Relaxed structures from a DFT study of interstitial Na at the threading screw (c-type) dislocation in GaN (P63mc)

They can include metastable forms and reference structures, such as a clean host or a free molecule. Learned potentials proposed many of the starting structures, and made any amorphous part.

The defect in the dipole's cell (Ga336N336Na, charge -3), relaxed in r2SCAN:
673
Lattice="17.5781 -19.2567 2.5678 20.6375 19.2567 -2.5087 0 0 10.3674" pbc="T T T"
N 16.975 10.514 -1.358
N 15.391 13.269 -1.43
N 20.152 10.533 -1.251
N 23.315 10.565 -1.294
N 24.892 13.344 -1.285
N 18.572 13.276 -1.219
N 21.729 13.317 -1.168
N 20.128 16.07 -0.97
N 23.291 16.097 -0.996
Ga 13.751 8.682 -0.935
Ga 26.499 8.774 -0.851
Ga 15.35 11.429 -0.827
Ga 15.346 5.938 -0.666
Ga 16.944 8.685 -0.695
Ga 23.326 8.731 -0.652
Ga 24.916 11.496 -0.717
Ga 24.913 5.998 -0.646
Ga 20.14 8.702 -0.598
Ga 18.546 11.431 -0.636
Ga 21.732 11.465 -0.598
Ga 16.957 14.162 -0.619
Ga 18.545 5.953 -0.509
Ga 21.736 5.971 -0.501
Ga 20.131 14.2 -0.478
Ga 23.318 14.228 -0.511
N 4.231 3.238 -0.254
Ga 16.96 3.207 -0.326
Ga 20.153 3.219 -0.272
Ga 23.335 3.24 -0.33
Ga 18.522 16.941 -0.282
Ga 21.703 16.965 -0.239
Ga 12.198 0.468 0.029
Ga 15.389 0.468 -0.001
Ga 18.577 0.47 0.009
Ga 21.752 0.481 0.015
Ga 24.905 0.511 -0.017
N 7.477 3.226 0.046
N 9.256 0.384 0.233
Ga 2.617 2.288 0.231
N 32.853 3.273 0.162
Ga 17.014 -2.278 0.332
Ga 5.814 2.287 0.348
Ga 23.39 -2.265 0.37
Ga 34.459 2.264 0.417
Ga 13.83 -2.273 0.494
N 9.042 5.94 0.489
Ga 26.567 -2.249 0.578
N 31.238 5.995 0.552
Ga 31.258 2.243 0.714
N 10.615 8.68 0.677
Ga 24.98 -5.028 0.762
N 8.944 -3.13 0.786
N 10.729 3.211 0.79
N 29.598 3.243 0.774
N 29.656 8.754 0.783
N 7.426 -5.902 0.936
Ga 12.246 -5.003 0.927
Ga 10.633 -2.229 0.947
Ga 9.042 2.383 0.853
Ga 7.385 5.024 0.862
Ga 32.883 5.062 0.948
N 12.222 5.93 0.957
N 28.062 5.992 1.003
N 13.794 8.672 1.02
Ga 28.143 -5.046 1.144
N 31.41 -3.206 1.071
Ga 8.978 7.764 1.136
N 26.481 8.75 1.103
N 15.396 11.4 1.125
Ga 10.651 -7.741 1.172
N 24.897 11.505 1.237
N 5.808 -3.153 1.319
N 15.377 5.905 1.291
N 24.91 5.956 1.309
N 16.971 8.663 1.259
N 23.318 8.718 1.302
N 18.573 11.414 1.316
N 17.02 14.118 1.332
Ga 29.741 -7.811 1.417
Ga 9.062 -4.964 1.38
N 34.572 -3.234 1.442
Ga 29.713 -2.298 1.424
N 13.809 3.127 1.435
N 26.519 3.168 1.382
Ga 10.578 5.015 1.377
Ga 29.714 5.049 1.409
N 18.56 5.919 1.445
N 20.15 8.683 1.355
N 21.732 11.47 1.355
N 23.31 14.254 1.443
Ga 7.472 -7.743 1.523
N 21.74 5.938 1.454
Ga 12.162 7.769 1.52
N 20.149 14.218 1.476
Ga 31.333 -5.063 1.639
N 16.983 3.157 1.631
N 23.347 3.18 1.627
Ga 28.112 7.828 1.598
Ga 13.756 10.51 1.621
N 7.157 -0.366 1.666
N 28.217 0.335 1.665
N 20.166 3.172 1.684
Ga 26.522 10.582 1.741
N 18.561 16.968 1.676
N 21.718 17.001 1.715
Ga 5.872 -5.016 1.794
N 1.025 -0.41 1.842
N 4.158 -0.386 1.803
Ga 15.349 7.764 1.827
Ga 15.375 13.218 1.797
Ga 7.395 -2.245 1.893
N 32.987 -0.48 1.879
N 36.091 -0.424 1.88
N 24.972 0.41 1.945
Ga 28.175 2.286 1.884
Ga 13.752 5.015 1.86
Ga 26.54 5.051 1.86
Ga 24.936 7.81 1.875
Ga 16.957 10.5 1.873
Ga 23.339 10.556 1.936
Ga 24.929 13.326 1.944
N 29.458 -0.404 2.008
N 12.251 0.275 1.988
N 15.419 0.39 1.955
N 18.596 0.415 1.965
N 21.78 0.422 1.972
Ga 18.551 7.774 1.993
Ga 21.748 7.791 2.01
Ga 20.156 10.518 1.983
Ga 18.575 13.226 2.018
Ga 32.954 -2.394 2.079
Ga 12.232 2.213 2.055
Ga 16.954 5.031 2.094
Ga 23.349 5.053 2.102
Ga 21.743 13.292 2.062
Ga 4.245 -2.273 2.186
N 2.602 2.354 2.188
Ga 20.154 5.042 2.168
Ga 23.323 16.059 2.232
N 15.388 -16.024 2.322
N 18.595 -16.022 2.255
N 17.023 -2.335 2.286
N 20.213 -2.326 2.262
N 23.408 -2.328 2.33
Ga 8.804 0.349 2.309
Ga 15.386 2.284 2.318
Ga 24.962 2.31 2.293
N 5.787 2.383 2.297
Ga 20.141 16.028 2.256
N 13.842 -2.362 2.445
Ga 18.573 2.296 2.4
Ga 21.766 2.305 2.402
N 34.434 2.342 2.382
N 16.994 -13.284 2.524
N 20.2 -13.286 2.516
N 18.618 -5.066 2.492
N 21.809 -5.066 2.528
Ga 31.332 0.355 2.533
N 18.605 -10.545 2.619
N 17.016 -7.801 2.647
N 20.211 -7.807 2.62
N 15.425 -5.073 2.599
N 26.627 -2.374 2.556
Ga 2.596 0.464 2.585
Ga 5.713 0.478 2.583
Ga 37.657 0.452 2.648
N 13.805 -13.253 2.714
N 23.411 -13.298 2.685
N 21.807 -10.552 2.683
N 15.411 -10.529 2.716
N 23.405 -7.813 2.746
N 24.998 -5.072 2.718
Ga 17.01 -0.451 2.707
Ga 26.567 -0.452 2.713
Ga 20.19 -0.445 2.705
Ga 23.377 -0.436 2.725
Ga 34.517 0.442 2.654
Ga 17.001 -16.973 2.804
N 13.817 -7.799 2.822
Ga 13.848 -0.459 2.765
N 8.947 2.27 2.808
N 31.231 2.263 2.787
N 7.412 5.058 2.816
N 25.003 -10.571 2.904
N 12.235 -5.079 2.879
N 10.679 -2.418 2.907
N 32.835 5.074 2.891
N 12.205 -10.513 2.956
N 26.584 -7.846 3.013
Ga 18.621 -3.197 2.984
Ga 21.803 -3.192 3.01
Ga 4.187 3.212 2.975
Ga 18.597 -14.222 3.071
Ga 21.781 -14.225 3.146
N 10.611 -7.753 3.129
N 28.161 -5.169 3.095
Ga 15.449 -3.203 3.08
Ga 10.718 -0.529 3.114
N 9.024 7.759 3.094
Ga 15.411 -14.225 3.161
Ga 20.195 -11.469 3.246
Ga 17.032 -5.951 3.218
Ga 20.208 -5.952 3.185
Ga 24.987 -3.185 3.166
Ga 17.013 -11.467 3.259
Ga 18.613 -8.71 3.268
Ga 21.791 -8.714 3.322
Ga 23.382 -5.954 3.3
N 9.01 -4.981 3.34
N 29.84 -2.708 3.329
Ga 7.366 3.177 3.262
Ga 32.819 3.173 3.318
N 10.625 4.973 3.337
Ga 23.374 -11.481 3.398
Ga 13.834 -11.441 3.434
Ga 15.435 -8.701 3.368
N 29.782 -7.841 3.372
Ga 13.856 -5.958 3.405
Ga 12.304 -3.227 3.379
N 29.651 5.014 3.366
Ga 24.959 -8.738 3.526
N 7.432 -7.739 3.48
N 12.204 7.742 3.478
N 28.073 7.807 3.549
Ga 12.241 -8.683 3.605
Ga 26.525 -6.008 3.583
N 31.415 -5.153 3.584
Ga 28.115 -3.35 3.646
N 13.792 10.509 3.577
Ga 10.651 -11.442 3.736
Ga 10.656 -5.916 3.749
Ga 8.975 5.917 3.714
N 26.489 10.576 3.694
Ga 28.144 -8.74 3.846
N 5.843 -4.972 3.752
N 28.011 2.233 3.848
N 13.801 4.979 3.818
N 26.479 5.034 3.812
Ga 31.283 5.961 3.785
N 15.382 7.751 3.782
N 24.905 7.8 3.828
N 16.973 10.515 3.827
N 15.384 13.272 3.751
Ga 9.064 -8.674 3.936
N 7.425 -2.166 3.852
Ga 29.561 -0.938 3.918
N 18.562 7.768 3.945
Ga 10.569 8.682 3.906
N 20.152 10.533 3.935
N 23.32 10.558 3.889
N 24.895 13.334 3.899
Ga 29.742 -6.009 3.99
Ga 9.08 -3.152 3.991
N 33.078 -2.53 3.99
N 12.248 2.173 3.998
Ga 10.567 3.137 3.988
Ga 29.703 3.164 4.015
N 16.975 5.005 4.048
N 21.737 7.785 3.962
Ga 29.701 8.739 4.01
N 18.563 13.28 3.972
N 21.729 13.313 4.016
N 4.252 -2.228 4.141
N 20.151 5.021 4.12
N 23.32 5.035 4.054
Ga 7.478 -5.915 4.164
N 24.898 2.278 4.244
Ga 12.154 5.921 4.185
Ga 28.118 5.972 4.214
Ga 13.75 8.682 4.249
N 20.124 16.067 4.211
N 23.29 16.093 4.188
Ga 31.364 -3.344 4.315
N 31.338 -0.366 4.314
N 15.394 2.244 4.271
Ga 26.522 8.738 4.327
N 18.572 2.262 4.353
N 21.744 2.273 4.355
Ga 15.347 11.431 4.355
Ga 5.894 -3.167 4.545
N 2.639 0.504 4.537
N 5.841 0.537 4.515
Ga 15.347 5.937 4.518
Ga 24.937 5.981 4.537
Ga 16.945 8.686 4.489
Ga 23.336 8.722 4.532
Ga 24.924 11.483 4.465
N 34.518 0.48 4.592
N 37.678 0.493 4.603
Ga 26.54 3.24 4.607
Ga 20.143 8.701 4.587
Ga 18.543 11.433 4.552
Ga 21.735 11.462 4.586
Ga 16.94 14.166 4.582
Ga 34.6 -3.369 4.707
N 13.781 -0.508 4.72
N 16.985 -0.489 4.661
N 20.167 -0.482 4.659
N 23.321 -0.482 4.678
N 26.394 -0.501 4.674
Ga 13.748 3.192 4.658
Ga 18.548 5.952 4.674
Ga 21.744 5.968 4.683
Ga 20.13 14.198 4.706
Ga 23.32 14.224 4.673
N 16.989 -16.913 4.764
Ga 33.093 -0.783 4.846
N 18.606 -3.224 4.939
Ga 7.501 -0.401 4.904
Ga 28.025 0.482 4.869
N 4.229 3.24 4.932
Ga 16.961 3.207 4.858
Ga 20.157 3.219 4.911
Ga 23.346 3.236 4.853
Ga 18.515 16.929 4.901
Ga 21.699 16.962 4.947
N 18.592 -14.173 5.026
N 15.399 -3.227 5.035
N 21.807 -3.225 4.966
Ga 4.252 -0.445 5.037
N 15.395 -14.18 5.117
N 21.788 -14.167 5.1
N 20.213 -5.965 5.139
N 25.01 -3.233 5.127
Ga 1.054 -0.461 5.072
Ga 36.1 -0.484 5.108
N 10.46 -0.404 5.095
N 17 -11.439 5.213
N 20.2 -11.439 5.199
N 18.608 -8.702 5.221
N 17.009 -5.96 5.171
Ga 12.198 0.466 5.213
Ga 15.388 0.467 5.183
Ga 18.576 0.47 5.193
Ga 21.749 0.481 5.2
Ga 24.895 0.509 5.171
N 7.477 3.228 5.231
N 15.405 -8.692 5.321
N 21.809 -8.709 5.276
N 23.414 -5.973 5.256
N 12.168 -3.196 5.342
N 32.78 3.348 5.295
N 23.4 -11.456 5.352
N 13.801 -11.429 5.385
N 13.798 -5.95 5.361
N 9.256 0.384 5.417
Ga 2.613 2.29 5.415
Ga 18.583 -16.051 5.485
N 25.005 -8.732 5.483
N 26.603 -5.988 5.542
Ga 17.013 -2.279 5.516
Ga 20.202 -2.277 5.491
Ga 5.813 2.288 5.532
Ga 15.392 -16.064 5.564
N 12.199 -8.684 5.561
N 28.217 -3.227 5.615
Ga 23.387 -2.267 5.556
Ga 34.373 2.293 5.605
Ga 20.184 -13.297 5.745
N 10.606 -11.445 5.694
N 10.591 -5.919 5.708
Ga 18.616 -5.029 5.722
Ga 13.829 -2.275 5.678
N 9.044 5.946 5.673
N 31.214 6.032 5.743
Ga 17.001 -13.301 5.754
Ga 18.603 -10.543 5.85
N 28.192 -8.747 5.804
Ga 15.431 -5.028 5.83
Ga 21.8 -5.03 5.759
Ga 26.561 -2.25 5.763
Ga 13.824 -13.293 5.931
Ga 23.368 -13.309 5.913
Ga 15.423 -10.534 5.943
Ga 21.787 -10.547 5.913
N 9.02 -8.681 5.891
Ga 17.022 -7.782 5.877
Ga 20.204 -7.787 5.851
N 29.783 -5.987 5.949
Ga 24.977 -5.028 5.949
N 10.618 8.693 5.862
Ga 23.387 -7.793 5.977
N 8.943 -3.135 5.97
Ga 31.03 0.396 5.991
Ga 9.042 2.385 6.037
N 10.729 3.214 5.973
N 29.475 3.387 5.955
Ga 7.387 5.027 6.046
N 29.645 8.772 5.966
Ga 24.972 -10.566 6.135
Ga 13.835 -7.775 6.052
N 7.428 -5.912 6.119
Ga 12.244 -5.007 6.111
Ga 10.632 -2.232 6.131
Ga 32.888 5.122 6.106
N 12.222 5.936 6.141
Ga 12.237 -10.526 6.182
Ga 26.561 -7.806 6.247
N 28.007 6.053 6.16
N 13.794 8.684 6.204
Ga 28.14 -5.037 6.337
N 31.347 -3.208 6.256
Ga 31.203 2.638 6.345
Ga 8.982 7.771 6.321
N 26.46 8.773 6.279
N 15.392 11.427 6.309
Ga 10.65 -7.752 6.355
N 16.968 8.674 6.442
N 24.888 11.514 6.418
N 5.808 -3.157 6.503
N 15.376 5.91 6.474
N 24.896 5.968 6.491
N 20.142 8.696 6.539
N 23.31 8.726 6.485
N 18.558 11.446 6.502
N 21.724 11.477 6.539
N 16.981 14.201 6.53
Ga 29.736 -7.813 6.6
Ga 9.062 -4.97 6.563
N 13.809 3.129 6.618
N 26.491 3.191 6.561
Ga 10.579 5.019 6.561
Ga 29.651 5.16 6.618
N 18.557 5.924 6.629
N 21.733 5.944 6.636
N 23.303 14.258 6.627
Ga 7.476 -7.755 6.707
N 34.537 -3.229 6.66
Ga 29.695 -2.287 6.686
Ga 12.163 7.775 6.704
N 20.139 14.229 6.658
Ga 31.325 -5.064 6.81
N 32.904 -0.485 6.781
N 7.157 -0.368 6.849
N 28.225 0.378 6.826
N 16.983 3.159 6.814
N 23.339 3.184 6.809
Ga 28.088 7.865 6.78
Ga 13.757 10.523 6.805
N 20.163 3.174 6.867
Ga 26.511 10.596 6.924
N 18.556 16.988 6.852
N 21.71 17.002 6.9
Ga 5.874 -5.021 6.978
N 1.019 -0.411 7.027
N 4.156 -0.387 6.987
Ga 13.752 5.018 7.044
Ga 26.526 5.073 7.044
Ga 15.348 7.77 7.01
Ga 15.365 13.246 6.987
Ga 7.394 -2.247 7.077
N 36.089 -0.434 7.063
N 29.522 -0.325 7.071
N 15.419 0.391 7.138
N 18.598 0.416 7.149
N 24.987 0.419 7.134
Ga 28.152 2.337 7.083
Ga 24.927 7.821 7.057
Ga 16.951 10.514 7.057
Ga 23.332 10.563 7.119
Ga 24.923 13.332 7.128
Ga 32.893 -2.319 7.245
N 12.251 0.277 7.171
N 21.785 0.424 7.157
Ga 12.232 2.215 7.238
Ga 18.547 7.78 7.176
Ga 21.741 7.799 7.193
Ga 20.144 10.534 7.165
Ga 18.548 13.27 7.199
Ga 21.733 13.299 7.246
Ga 16.953 5.034 7.278
Ga 23.342 5.058 7.284
N 18.586 -16.023 7.441
Ga 4.244 -2.275 7.37
N 20.218 -2.325 7.446
N 2.597 2.353 7.371
Ga 20.15 5.045 7.35
Ga 20.125 16.037 7.442
Ga 23.317 16.062 7.415
N 15.357 -16.029 7.525
N 17.025 -2.334 7.47
N 23.421 -2.324 7.515
Ga 8.803 0.349 7.492
Ga 15.386 2.286 7.502
Ga 24.955 2.32 7.478
N 5.786 2.381 7.481
N 13.843 -2.36 7.629
Ga 18.572 2.297 7.583
Ga 21.763 2.307 7.585
N 34.363 2.34 7.575
N 16.992 -13.283 7.709
N 20.2 -13.285 7.7
N 18.621 -5.065 7.675
N 21.816 -5.063 7.713
N 26.656 -2.341 7.743
N 18.606 -10.544 7.803
N 17.019 -7.798 7.829
N 20.214 -7.805 7.804
N 15.426 -5.071 7.783
Ga 34.49 0.387 7.767
Ga 2.594 0.463 7.769
Ga 5.712 0.477 7.766
Ga 37.653 0.451 7.84
N 23.414 -13.293 7.87
N 13.811 -13.227 7.882
N 15.415 -10.521 7.895
N 21.809 -10.548 7.868
N 23.412 -7.804 7.931
N 25.014 -5.055 7.904
Ga 13.848 -0.457 7.948
Ga 17.012 -0.45 7.89
Ga 20.194 -0.444 7.889
Ga 23.387 -0.432 7.908
Ga 26.597 -0.43 7.909
Ga 16.984 -16.973 7.989
N 13.818 -7.795 8.005
N 8.947 2.27 7.991
N 7.412 5.058 7.999
N 25.01 -10.557 8.09
N 12.203 -10.501 8.138
N 12.235 -5.077 8.063
N 10.679 -2.416 8.091
N 32.887 5.25 8.06
N 26.602 -7.807 8.201
Ga 18.624 -3.195 8.167
Ga 21.812 -3.189 8.193
N 31.15 2.895 8.216
Ga 4.185 3.211 8.157
Ga 15.403 -14.218 8.342
Ga 18.595 -14.221 8.254
Ga 21.783 -14.222 8.33
N 10.609 -7.747 8.312
N 28.211 -5.058 8.296
Ga 15.45 -3.201 8.263
Ga 25.014 -3.169 8.349
Ga 10.718 -0.527 8.297
Na 32.056 0.947 8.274
N 9.025 7.761 8.277
Ga 17.013 -11.464 8.442
Ga 20.197 -11.467 8.43
Ga 17.035 -5.948 8.4
Ga 20.214 -5.949 8.368
Ga 7.365 3.177 8.445
Ga 15.438 -8.694 8.549
Ga 18.616 -8.708 8.451
Ga 21.797 -8.709 8.505
Ga 23.396 -5.945 8.484
N 9.008 -4.978 8.523
N 10.625 4.974 8.52
Ga 23.379 -11.473 8.581
Ga 13.839 -11.421 8.613
N 29.787 -7.811 8.558
Ga 13.857 -5.954 8.588
Ga 12.304 -3.225 8.562
N 29.943 -2.407 8.645
Ga 32.875 3.431 8.601
N 29.556 5.216 8.565
Ga 24.974 -8.718 8.709
N 7.425 -7.731 8.663
N 12.206 7.744 8.661
N 28.038 7.881 8.735
Ga 12.241 -8.673 8.788
Ga 26.566 -5.954 8.762
N 31.418 -5.09 8.764
N 13.795 10.51 8.76
Ga 10.646 -11.411 8.926
Ga 10.656 -5.911 8.932
N 5.838 -4.969 8.935
Ga 28.218 -3.211 8.856
Ga 8.975 5.917 8.898
N 26.476 10.603 8.878
Ga 28.151 -8.724 9.031
N 7.423 -2.166 9.036
N 27.981 2.32 9.023
N 13.8 4.98 9.001
N 26.452 5.073 9.001
Ga 31.267 6.016 8.959
N 15.382 7.751 8.965
N 24.892 7.818 9.012
Ga 9.059 -8.66 9.12
Ga 29.88 -0.498 9.125
N 18.56 7.767 9.128
N 21.732 7.787 9.145
Ga 10.571 8.684 9.089
Ga 29.755 -5.975 9.177
Ga 9.079 -3.15 9.175
N 33 -2.248 9.211
N 12.248 2.174 9.181
Ga 10.567 3.137 9.171
Ga 29.607 3.375 9.198
N 16.974 5.005 9.232
N 23.308 5.039 9.237
Ga 29.692 8.765 9.193
Ga 7.475 -5.909 9.348
N 4.248 -2.228 9.325
N 20.147 5.021 9.303
N 24.885 2.286 9.431
Ga 12.154 5.921 9.369
Ga 28.059 6.065 9.418
Ga 31.402 -3.289 9.507
N 15.393 2.244 9.455
N 18.57 2.262 9.537
N 21.739 2.273 9.538
Ga 5.891 -3.165 9.729
N 2.635 0.502 9.721
N 5.84 0.535 9.699
N 16.986 -0.488 9.844
N 20.169 -0.481 9.842
N 34.473 0.476 9.762
N 37.666 0.493 9.791
Ga 13.748 3.193 9.842
Ga 26.511 3.269 9.788
N 16.975 -16.915 9.947
Ga 34.526 -3.24 9.862
N 13.782 -0.506 9.903
N 23.328 -0.48 9.86
N 26.422 -0.485 9.868
Ga 28.06 0.505 10.045
N 18.608 -3.221 10.122
N 21.81 -3.223 10.149
Ga 7.5 -0.4 10.088
N 18.594 -14.174 10.208
N 15.4 -3.224 10.218
Ga 4.249 -0.445 10.221
N 31.274 0.428 10.204
N 15.395 -14.174 10.299
N 21.789 -14.168 10.283
N 20.215 -5.963 10.322
N 25.016 -3.227 10.309
Ga 1.046 -0.461 10.255
Ga 32.898 -0.521 10.311
Ga 36.068 -0.477 10.287
N 10.461 -0.403 10.277
N 17.004 -11.436 10.397
N 20.203 -11.439 10.382
N 18.611 -8.699 10.404
N 17.013 -5.953 10.354
N 23.417 -5.97 10.439
N 23.402 -11.455 10.534
N 15.415 -8.672 10.502
N 21.811 -8.708 10.459
N 13.8 -5.942 10.544
N 12.168 -3.192 10.525
N 13.824 -11.372 10.566
Ga 15.369 -16.07 10.729
Ga 18.577 -16.052 10.666
N 12.202 -8.664 10.744
N 25.008 -8.73 10.664
N 26.61 -5.983 10.718
Ga 20.204 -2.276 10.674
N 28.233 -3.219 10.798
Ga 17.006 -13.302 10.936
Ga 20.185 -13.298 10.929
N 10.603 -11.392 10.88
N 10.591 -5.91 10.891
Ga 18.619 -5.025 10.905
Ga 21.802 -5.029 10.941
Ga 18.607 -10.541 11.033
N 28.196 -8.742 10.988
Ga 20.207 -7.786 11.034
Ga 15.433 -5.024 11.014
Ga 23.369 -13.309 11.096
Ga 13.874 -13.215 11.127
Ga 15.443 -10.506 11.13
Ga 21.789 -10.547 11.097
N 9.016 -8.657 11.075
Ga 17.029 -7.772 11.062
N 29.797 -5.978 11.133
Ga 13.839 -7.765 11.236
Ga 23.388 -7.792 11.159
Ga 24.973 -10.566 11.317
Ga 12.243 -10.503 11.367
Ga 26.562 -7.806 11.426
